DFT results

compound  symmetry  functional  result
Ca2RhAg3  R-3m  DFT-r2SCAN  Ca 3d projected DOS at the Fermi level (states/eV per Ca atom) 0.25; Rh 4d projected DOS at the Fermi level (states/eV per Rh atom) 0.40; Ag 4d projected DOS at the Fermi level (states/eV per Ag atom) 0.042
Fe6IrPt  P4/mmm  DFT-r2SCAN  Fe 3d projected DOS at the Fermi level (states/eV per Fe atom) 0.48; Ir 5d projected DOS at the Fermi level (states/eV per Ir atom) 0.25; Pt 5d projected DOS at the Fermi level (states/eV per Pt atom) 0.38
Cs2IrI2Br4  I4/mmm  r²SCAN+rVV10  Ir 5d projected DOS at the Fermi level (states/eV per Ir atom) 1.99; I 5p projected DOS at the Fermi level (states/eV per I atom) 1.06; Br 4p projected DOS at the Fermi level (states/eV per Br atom) 0.23
SnGa2V9  Pmmm  DFT-r2SCAN  V 3d projected DOS at the Fermi level (states/eV per V atom) 1.01; Ga 4s projected DOS at the Fermi level (states/eV per Ga atom) 0.014; Ga 4p projected DOS at the Fermi level (states/eV per Ga atom) 0.21; Sn 5s projected DOS at the Fermi level (states/eV per Sn atom) 0.013; Sn 5p projected DOS at the Fermi level (states/eV per Sn atom) 0.16
Sr2ZnAl2  Immm  DFT-r2SCAN  Sr 4d projected DOS at the Fermi level (states/eV per Sr atom) 0.59; Zn 3d projected DOS at the Fermi level (states/eV per Zn atom) 0.009; Al 3p projected DOS at the Fermi level (states/eV per Al atom) 0.34
Sn3InMg4Ba2  P-4m2  DFT-r2SCAN  Ba 5d projected DOS at the Fermi level (states/eV per Ba atom) 0.31; In 5s projected DOS at the Fermi level (states/eV per In atom) 0.12; In 5p projected DOS at the Fermi level (states/eV per In atom) 0.51; Sn 5s projected DOS at the Fermi level (states/eV per Sn atom) 0.022; Sn 5p projected DOS at the Fermi level (states/eV per Sn atom) 0.46
Zn3Pt4Y2  Cmce  DFT-r2SCAN  Y 4d projected DOS at the Fermi level (states/eV per Y atom) 0.46; Pt 5d projected DOS at the Fermi level (states/eV per Pt atom) 0.16; Zn 3d projected DOS at the Fermi level (states/eV per Zn atom) 0.012
Ag3PtPd4  C2/m  DFT-r2SCAN  Pd 4d projected DOS at the Fermi level (states/eV per Pd atom) 1.35; Pt 5d projected DOS at the Fermi level (states/eV per Pt atom) 1.55; Ag 4d projected DOS at the Fermi level (states/eV per Ag atom) 0.11
Mo3WTe2S6  P-6m2  r²SCAN+rVV10  W 5d projected DOS at the Fermi level (states/eV per W atom) 0.00; Mo 4d projected DOS at the Fermi level (states/eV per Mo atom) 0.11; Te 5s projected DOS at the Fermi level (states/eV per Te atom) 0.00; Te 5p projected DOS at the Fermi level (states/eV per Te atom) 0.18; S 3p projected DOS at the Fermi level (states/eV per S atom) 0.007
Au2Ca3Si4  C2/m  DFT-r2SCAN  Ca 3d projected DOS at the Fermi level (states/eV per Ca atom) 0.36; Au 5d projected DOS at the Fermi level (states/eV per Au atom) 0.088; Si 3p projected DOS at the Fermi level (states/eV per Si atom) 0.35
Sr3Ge2Si2  Immm  DFT-r2SCAN  Sr 4d projected DOS at the Fermi level (states/eV per Sr atom) 0.56; Ge 4s projected DOS at the Fermi level (states/eV per Ge atom) 0.048; Ge 4p projected DOS at the Fermi level (states/eV per Ge atom) 0.24; Si 3p projected DOS at the Fermi level (states/eV per Si atom) 0.40
Bi4AuPt  P21/c  r²SCAN+rVV10  Pt 5d projected DOS at the Fermi level (states/eV per Pt atom) 0.27; Au 5d projected DOS at the Fermi level (states/eV per Au atom) 0.14; Bi 6s projected DOS at the Fermi level (states/eV per Bi atom) 0.051; Bi 6p projected DOS at the Fermi level (states/eV per Bi atom) 0.54
Ti6Ge2Si  P-62m  DFT-r2SCAN  Ti 3d projected DOS at the Fermi level (states/eV per Ti atom) 0.64; Ge 4s projected DOS at the Fermi level (states/eV per Ge atom) 0.002; Ge 4p projected DOS at the Fermi level (states/eV per Ge atom) 0.092; Si 3p projected DOS at the Fermi level (states/eV per Si atom) 0.024
BiGa  Fmmm  r²SCAN+rVV10  Ga 4s projected DOS at the Fermi level (states/eV per Ga atom) 0.10; Ga 4p projected DOS at the Fermi level (states/eV per Ga atom) 0.24; Bi 6s projected DOS at the Fermi level (states/eV per Bi atom) 0.037; Bi 6p projected DOS at the Fermi level (states/eV per Bi atom) 0.44
IrMnSi  P-62m  DFT-r2SCAN  Mn 3d projected DOS at the Fermi level (states/eV per Mn atom) 0.28; Ir 5d projected DOS at the Fermi level (states/eV per Ir atom) 0.22; Si 3p projected DOS at the Fermi level (states/eV per Si atom) 0.16
Sn2PtLa  Cmcm  DFT-r2SCAN  La 5d projected DOS at the Fermi level (states/eV per La atom) 0.55; La 4f projected DOS at the Fermi level (states/eV per La atom) 0.097; Pt 5d projected DOS at the Fermi level (states/eV per Pt atom) 0.18; Sn 5s projected DOS at the Fermi level (states/eV per Sn atom) 0.038; Sn 5p projected DOS at the Fermi level (states/eV per Sn atom) 0.26
Ru5Sc4Y  P4/mmm  DFT-r2SCAN  Y 4d projected DOS at the Fermi level (states/eV per Y atom) 0.44; Sc 3d projected DOS at the Fermi level (states/eV per Sc atom) 0.40; Ru 4d projected DOS at the Fermi level (states/eV per Ru atom) 0.87
TmZn2  Imma  DFT-r2SCAN  Tm 5d projected DOS at the Fermi level (states/eV per Tm atom) 0.91; Zn 3d projected DOS at the Fermi level (states/eV per Zn atom) 0.012
TaCaGe3  P63/mmc  DFT-r2SCAN  Ca 3d projected DOS at the Fermi level (states/eV per Ca atom) 0.089; Ta 5d projected DOS at the Fermi level (states/eV per Ta atom) 0.51; Ge 4s projected DOS at the Fermi level (states/eV per Ge atom) 0.023; Ge 4p projected DOS at the Fermi level (states/eV per Ge atom) 0.14
Cr6Rh5Pt  Immm  DFT-r2SCAN  Cr 3d projected DOS at the Fermi level (states/eV per Cr atom) 0.92; Rh 4d projected DOS at the Fermi level (states/eV per Rh atom) 0.71; Pt 5d projected DOS at the Fermi level (states/eV per Pt atom) 0.36
ZnIrNiTi  I-4m2  DFT-r2SCAN  Ti 3d projected DOS at the Fermi level (states/eV per Ti atom) 0.57; Ni 3d projected DOS at the Fermi level (states/eV per Ni atom) 0.26; Ir 5d projected DOS at the Fermi level (states/eV per Ir atom) 0.18; Zn 3d projected DOS at the Fermi level (states/eV per Zn atom) 0.011
La2AgGa3  Fmmm  DFT-r2SCAN  La 5d projected DOS at the Fermi level (states/eV per La atom) 1.06; La 4f projected DOS at the Fermi level (states/eV per La atom) 0.088; Ag 4d projected DOS at the Fermi level (states/eV per Ag atom) 0.076; Ga 4s projected DOS at the Fermi level (states/eV per Ga atom) 0.009; Ga 4p projected DOS at the Fermi level (states/eV per Ga atom) 0.50
InZr4C2  R-3m  DFT-r2SCAN  Zr 4d projected DOS at the Fermi level (states/eV per Zr atom) 0.41; In 5s projected DOS at the Fermi level (states/eV per In atom) 0.026; In 5p projected DOS at the Fermi level (states/eV per In atom) 0.23; C 2p projected DOS at the Fermi level (states/eV per C atom) 0.064
Y3RhAg2In3  P-62m  DFT-r2SCAN  Y 4d projected DOS at the Fermi level (states/eV per Y atom) 0.85; Rh 4d projected DOS at the Fermi level (states/eV per Rh atom) 0.58; Ag 4d projected DOS at the Fermi level (states/eV per Ag atom) 0.048; In 5s projected DOS at the Fermi level (states/eV per In atom) 0.025; In 5p projected DOS at the Fermi level (states/eV per In atom) 0.58
Sn7Pt2Ba3  Cmmm  DFT-r2SCAN  Ba 5d projected DOS at the Fermi level (states/eV per Ba atom) 0.46; Pt 5d projected DOS at the Fermi level (states/eV per Pt atom) 0.30; Sn 5s projected DOS at the Fermi level (states/eV per Sn atom) 0.070; Sn 5p projected DOS at the Fermi level (states/eV per Sn atom) 0.52
Pt4Ca2LiGe3  P-4m2  DFT-r2SCAN  Ca 3d projected DOS at the Fermi level (states/eV per Ca atom) 0.31; Pt 5d projected DOS at the Fermi level (states/eV per Pt atom) 0.48; Ge 4s projected DOS at the Fermi level (states/eV per Ge atom) 0.039; Ge 4p projected DOS at the Fermi level (states/eV per Ge atom) 0.61
Mg3Y2Sr  P4/mmm  DFT-r2SCAN  Sr 4d projected DOS at the Fermi level (states/eV per Sr atom) 0.83; Y 4d projected DOS at the Fermi level (states/eV per Y atom) 1.40
RhLaAs2  Cmcm  DFT-r2SCAN  La 5d projected DOS at the Fermi level (states/eV per La atom) 0.27; La 4f projected DOS at the Fermi level (states/eV per La atom) 0.086; Rh 4d projected DOS at the Fermi level (states/eV per Rh atom) 0.38; As 4s projected DOS at the Fermi level (states/eV per As atom) 0.033; As 4p projected DOS at the Fermi level (states/eV per As atom) 0.22
WNb3S8  R3m  r²SCAN+rVV10  Nb 4d projected DOS at the Fermi level (states/eV per Nb atom) 1.21; W 5d projected DOS at the Fermi level (states/eV per W atom) 0.12; S 3p projected DOS at the Fermi level (states/eV per S atom) 0.13
LaNi2B2  C2/c  DFT-r2SCAN  La 5d projected DOS at the Fermi level (states/eV per La atom) 0.58; La 4f projected DOS at the Fermi level (states/eV per La atom) 0.073; Ni 3d projected DOS at the Fermi level (states/eV per Ni atom) 0.44; B 2p projected DOS at the Fermi level (states/eV per B atom) 0.31
Cu2TiZr3  P4mm  DFT-r2SCAN  Zr 4d projected DOS at the Fermi level (states/eV per Zr atom) 0.53; Ti 3d projected DOS at the Fermi level (states/eV per Ti atom) 0.65; Cu 3d projected DOS at the Fermi level (states/eV per Cu atom) 0.074
Bi4GdO8  Cm  DFT-r2SCAN  Gd 5d projected DOS at the Fermi level (states/eV per Gd atom) 0.013; Gd 4f projected DOS at the Fermi level (states/eV per Gd atom) 0.004; Bi 6s projected DOS at the Fermi level (states/eV per Bi atom) 0.041; Bi 6p projected DOS at the Fermi level (states/eV per Bi atom) 0.004; O 2p projected DOS at the Fermi level (states/eV per O atom) 0.058